Task: estimate the PBE result for a vanadium dopant on a Cd site in ordered Mg0.5Cd0.5Te (space group R3m) (sublattice concentration 1/7) (remark: doubtful).
Answer: net spin magnetic moment per cell 3.001 μ_B and largest on-site spin moment 2.497 μ_B

Task: estimate the LDA result for an ultrathin sheet of ordered Mo0.25W0.75S2 (space group R3m) (layer number N = 1).
Answer: VBM depth below vacuum 6.0 eV